Computed values

When AlB2-type ZrB₂ (+2.25% [112̄0]/[11̄00] shear strain) is calculated with PBEsol (remark: without LO-TO splitting), the maximum zone-center phonon frequency (no LO-TO splitting) is 817 1/cm.
We ran PET-OMat-S+D3(BJ) (machine-learned potential) on Zn2Cl3Br in Pmm2 (remark: without LO-TO splitting) and found that its maximum zone-center phonon frequency (no LO-TO splitting) is 299 1/cm.